DFT results

At the transition-state theory on r²SCAN+rVV10 level, MoOF4 adsorbed on a full inhibitor layer of aniline (bound by aniline → C6H6N* + ½ H2; 2.0 per nm²) on bare W(110) (1.48 nm² cell) (remark: not checked against measurements; with estimated vibrations) shows an Arrhenius E_des for intact molecular desorption at 400 °C of 4.48 eV, a lg(A/s⁻¹) for desorption of the undissociated molecule, T = 400 °C of 18.5, a log10 of the molecular desorption rate constant in s⁻¹ at 250 °C of -24.7, a log10 of the molecular desorption rate constant in s⁻¹ at 400 °C of -15.0 and a log10 of the molecular desorption rate constant in s⁻¹ at 550 °C of -8.9.
At the transition-state theory on r²SCAN+rVV10 level, (benzene)(1,3-cyclohexadiene)ruthenium adsorbed on a full inhibitor layer of acetic acid (bound by AcOH + NH2* → C2H3O2* + NH3; 4.3 per nm²), less one molecule per cell, on a-Si3N4 with 4.3 NH2/nm² and 4.3 NH/nm² (1.16 nm² cell) (remark: not checked against measurements; one patch of a glass that a learned potential made; the slab has a lower form; with estimated vibrations) shows an Arrhenius E_des for intact molecular desorption at 250 °C of 0.76 eV, a lg(A/s⁻¹) for desorption of the undissociated molecule, T = 250 °C of 17.9, a log10 of the molecular desorption rate constant in s⁻¹ at 150 °C of 8.9, a log10 of the molecular desorption rate constant in s⁻¹ at 250 °C of 10.6 and a log10 of the molecular desorption rate constant in s⁻¹ at 350 °C of 11.8.
According to transition-state theory on r²SCAN+rVV10, hexafluoroacetylacetone (enol) adsorbed on amorphous SiO2 with 4.1 OH/nm² (1.45 nm² cell) (remark: not checked against measurements; one patch of a glass that a learned potential made; the slab has a lower form) has an Arrhenius E_des for intact molecular desorption at 250 °C of 0.80 eV, a lg(A/s⁻¹) for desorption of the undissociated molecule, T = 250 °C of 18.2, a log10 of the molecular desorption rate constant in s⁻¹ at 150 °C of 8.7, a log10 of the molecular desorption rate constant in s⁻¹ at 250 °C of 10.5, a log10 of the molecular desorption rate constant in s⁻¹ at 350 °C of 11.8 and a log10 of the molecular desorption rate constant in s⁻¹ at 450 °C of 12.6.
According to transition-state theory on rev-vdW-DF2//r²SCAN+rVV10, tetrakis(dimethylamido)hafnium adsorbed on bare platinum(111) (1.07 nm² cell) (remark: this method missed its lab check on desorption; its electronic state is in doubt) has an Arrhenius E_des for intact molecular desorption at 250 °C of 3.39 eV, a log10 of the molecular desorption rate constant in s⁻¹ at 150 °C of -16.6, a log10 of the molecular desorption rate constant in s⁻¹ at 250 °C of -8.9, a log10 of the molecular desorption rate constant in s⁻¹ at 350 °C of -3.7 and a log10 of the molecular desorption rate constant in s⁻¹ at 450 °C of 0.1.
At the transition-state theory on ωB97M-V//r²SCAN+rVV10 level, bis(ethylcyclopentadienyl)ruthenium adsorbed on a full inhibitor layer of 3-hexyne (bound by hexyne + H* → C6H11*; 2.5 per nm²) on amorphous HfO2 with 6.7 OH/nm² (1.19 nm² cell) (remark: not checked against measurements; one patch of a glass that a learned potential made; with estimated vibrations) shows an Arrhenius E_des for intact molecular desorption at 250 °C of 0.78 eV, a log10 of the molecular desorption rate constant in s⁻¹ at 150 °C of 8.9, a log10 of the molecular desorption rate constant in s⁻¹ at 250 °C of 10.7 and a log10 of the molecular desorption rate constant in s⁻¹ at 350 °C of 11.9.
According to transition-state theory on r²SCAN+rVV10, tricarbonyl(trimethylenemethane)ruthenium adsorbed on a full inhibitor layer of (dimethylamino)trimethylsilane (bound by SiMe3(NMe2) → SiC5H14N* + ½ H2; 2.0 per nm²), less one molecule per cell, on bare Co(0001) (1.47 nm² cell) (remark: not checked against measurements; with estimated vibrations) has an Arrhenius E_des for intact molecular desorption at 250 °C of 3.25 eV, a lg(A/s⁻¹) for desorption of the undissociated molecule, T = 250 °C of 18.2, a log10 of the molecular desorption rate constant in s⁻¹ at 150 °C of -20.6, a log10 of the molecular desorption rate constant in s⁻¹ at 250 °C of -13.2 and a log10 of the molecular desorption rate constant in s⁻¹ at 350 °C of -8.1.
According to transition-state theory on HSE06-D3(BJ)//r²SCAN+rVV10, bis(ethylcyclopentadienyl)ruthenium adsorbed on a full inhibitor layer of acetylacetone (enol) (bound by Hacac + OH* → C5H7O2* + H2O; 3.0 per nm²) on hydroxylated (-111) surface of monoclinic ZrO2, with 4.5 bridging OH groups per nm² (1.33 nm² cell) (remark: not checked against measurements; with estimated vibrations) has an Arrhenius E_des for intact molecular desorption at 250 °C of 0.59 eV, a log10 of the molecular desorption rate constant in s⁻¹ at 150 °C of 11.2 and a log10 of the molecular desorption rate constant in s⁻¹ at 250 °C of 12.6.
According to transition-state theory on rev-vdW-DF2//r²SCAN+rVV10, HfCl4 adsorbed on a full inhibitor layer of aniline (bound by aniline → C6H6N* + ½ H2; 3.9 per nm²) on bare copper(100) (1.01 nm² cell) (remark: not checked against measurements; with estimated vibrations) has an Arrhenius E_des for intact molecular desorption at 250 °C of 0.41 eV, a log10 of the molecular desorption rate constant in s⁻¹ at 150 °C of 11.6 and a log10 of the molecular desorption rate constant in s⁻¹ at 250 °C of 12.5.
At the transition-state theory on optB88-vdW//r²SCAN+rVV10 level, bis(ethylcyclopentadienyl)ruthenium adsorbed on a full inhibitor layer of chlorotrimethylsilane (bound by SiMe3Cl → SiC3H8Cl* + ½ H2; 1.9 per nm²) on bare ruthenium(0001) (1.57 nm² cell) (remark: not checked against measurements; with estimated vibrations) shows an Arrhenius E_des for intact molecular desorption at 250 °C of 1.39 eV, a log10 of the molecular desorption rate constant in s⁻¹ at 150 °C of 2.0, a log10 of the molecular desorption rate constant in s⁻¹ at 250 °C of 5.1 and a log10 of the molecular desorption rate constant in s⁻¹ at 350 °C of 7.3.
At the transition-state theory on optB88-vdW//r²SCAN+rVV10 level, MoO2Cl2 adsorbed on a full inhibitor layer of butanal (bound by butanal → C4H7O* + ½ H2; 5.9 per nm²), less one molecule per cell, on bare molybdenum(110) (1.54 nm² cell) (remark: not checked against measurements; the adsorbed precursor is ionized, so this holds only at about one per cell; with estimated vibrations) shows an Arrhenius E_des for intact molecular desorption at 400 °C of 0.71 eV, a log10 of the molecular desorption rate constant in s⁻¹ at 250 °C of 9.6, a log10 of the molecular desorption rate constant in s⁻¹ at 400 °C of 11.1 and a log10 of the molecular desorption rate constant in s⁻¹ at 550 °C of 12.1.
According to transition-state theory on rev-vdW-DF2//r²SCAN+rVV10, WCl5 adsorbed on a full inhibitor layer of acetylacetone (enol) (bound by Hacac + OH* → C5H7O2* + H2O; 3.6 per nm²), less one molecule per cell, on amorphous Al2O3 with 7.2 OH/nm² (1.11 nm² cell) (remark: not checked against measurements; one patch of a glass that a learned potential made; the slab has a lower form; with estimated vibrations) has an Arrhenius E_des for intact molecular desorption at 400 °C of 0.77 eV, a log10 of the molecular desorption rate constant in s⁻¹ at 250 °C of 10.6 and a log10 of the molecular desorption rate constant in s⁻¹ at 400 °C of 12.3.
According to transition-state theory on optB88-vdW//r²SCAN+rVV10, 1,2-ethanedithiol adsorbed on clean TiN(100) surface (1.16 nm² cell) (remark: not checked against measurements; its electronic state is in doubt) has an Arrhenius E_des for intact molecular desorption at 250 °C of 1.10 eV, a log10 of the molecular desorption rate constant in s⁻¹ at 150 °C of 4.1, a log10 of the molecular desorption rate constant in s⁻¹ at 250 °C of 6.7, a log10 of the molecular desorption rate constant in s⁻¹ at 350 °C of 8.4 and a log10 of the molecular desorption rate constant in s⁻¹ at 450 °C of 9.5.